formula	space group	method	result
AgAuZn2	I-4m2	r2SCAN	current spin polarization (I_maj − I_min)/(I_maj + I_min) 0.00 %; ħω_p (minimum over directions) 5.50 eV; largest principal plasma frequency 8.50 eV; ρ × λ 12.0 10⁻¹⁶ Ω m²; ρλ along the best axis 10.1 10⁻¹⁶ Ω m²; ρ × λ (worst-case axis) 19.2 10⁻¹⁶ Ω m²
AsGe2S2	C2/m	r2SCAN	current spin polarization (I_maj − I_min)/(I_maj + I_min) 0.00 %; ħω_p (minimum over directions) 1.53 eV; largest principal plasma frequency 3.68 eV; ρ × λ 32.9 10⁻¹⁶ Ω m²; ρλ along the best axis 21.3 10⁻¹⁶ Ω m²; ρ × λ (worst-case axis) 83.2 10⁻¹⁶ Ω m²
CuAu4Sn	R3	r2SCAN	current spin polarization (I_maj − I_min)/(I_maj + I_min) 0.00 %; ħω_p (minimum over directions) 5.66 eV; largest principal plasma frequency 6.23 eV; ρ × λ 13.1 10⁻¹⁶ Ω m²; ρλ along the best axis 11.9 10⁻¹⁶ Ω m²; ρ × λ (worst-case axis) 16.3 10⁻¹⁶ Ω m²
CrRuV4	Cmmm	r2SCAN	current spin polarization (I_maj − I_min)/(I_maj + I_min) 0.00 %; ħω_p (minimum over directions) 4.84 eV; largest principal plasma frequency 5.82 eV; ρ × λ 10.2 10⁻¹⁶ Ω m²; ρλ along the best axis 8.9 10⁻¹⁶ Ω m²; ρ × λ (worst-case axis) 12.0 10⁻¹⁶ Ω m²
SrCu2Ga8	I4/mmm	r2SCAN	current spin polarization (I_maj − I_min)/(I_maj + I_min) 0.00 %; ħω_p (minimum over directions) 4.18 eV; largest principal plasma frequency 6.32 eV; ρ × λ 14.0 10⁻¹⁶ Ω m²; ρλ along the best axis 11.9 10⁻¹⁶ Ω m²; ρ × λ (worst-case axis) 21.8 10⁻¹⁶ Ω m²
CaMg2Pd	Cmcm	r2SCAN	current spin polarization (I_maj − I_min)/(I_maj + I_min) 0.00 %; ħω_p (minimum over directions) 4.49 eV; largest principal plasma frequency 6.27 eV; ρ × λ 13.2 10⁻¹⁶ Ω m²; ρλ along the best axis 10.1 10⁻¹⁶ Ω m²; ρ × λ (worst-case axis) 17.7 10⁻¹⁶ Ω m²
Ni27Sb20Sm12	Pmm2	r2SCAN+rVV10	current spin polarization (I_maj − I_min)/(I_maj + I_min) 0.00 %; root mean square Fermi velocity 3.19 10⁵ m/s; ħω_p (minimum over directions) 1.72 eV; ρ × λ 23.9 10⁻¹⁶ Ω m²; ρλ along the best axis 13.4 10⁻¹⁶ Ω m²; ρ × λ (worst-case axis) 49.5 10⁻¹⁶ Ω m²
NbS3Ti	R-3	r2SCAN	current spin polarization (I_maj − I_min)/(I_maj + I_min) 0.00 %; ħω_p (minimum over directions) 1.59 eV; largest principal plasma frequency 2.26 eV; ρ × λ 29.5 10⁻¹⁶ Ω m²; ρλ along the best axis 24.9 10⁻¹⁶ Ω m²; ρ × λ (worst-case axis) 46.5 10⁻¹⁶ Ω m²
Ba3GeSc	P4/nmm	r2SCAN	current spin polarization (I_maj − I_min)/(I_maj + I_min) 0.00 %; ħω_p (minimum over directions) 0.90 eV; largest principal plasma frequency 1.39 eV; ρ × λ 70.0 10⁻¹⁶ Ω m²; ρλ along the best axis 58.6 10⁻¹⁶ Ω m²; ρ × λ (worst-case axis) 114.9 10⁻¹⁶ Ω m²
Au2SbSn	P4/mmm	r2SCAN	current spin polarization (I_maj − I_min)/(I_maj + I_min) 0.00 %; ħω_p (minimum over directions) 9.12 eV; largest principal plasma frequency 9.52 eV; ρ × λ 7.8 10⁻¹⁶ Ω m²; ρλ along the best axis 7.5 10⁻¹⁶ Ω m²; ρ × λ (worst-case axis) 8.3 10⁻¹⁶ Ω m²
F3O3Ta2	C2/c	r2SCAN	current spin polarization (I_maj − I_min)/(I_maj + I_min) 0.00 %; ħω_p (minimum over directions) 3.06 eV; largest principal plasma frequency 3.54 eV; ρ × λ 20.6 10⁻¹⁶ Ω m²; ρλ along the best axis 18.5 10⁻¹⁶ Ω m²; ρ × λ (worst-case axis) 22.5 10⁻¹⁶ Ω m²
Hf4CN3	I4/mmm	r2SCAN	current spin polarization (I_maj − I_min)/(I_maj + I_min) 0.00 %; ħω_p (minimum over directions) 4.89 eV; largest principal plasma frequency 7.99 eV; ρ × λ 10.0 10⁻¹⁶ Ω m²; ρλ along the best axis 8.1 10⁻¹⁶ Ω m²; ρ × λ (worst-case axis) 19.4 10⁻¹⁶ Ω m²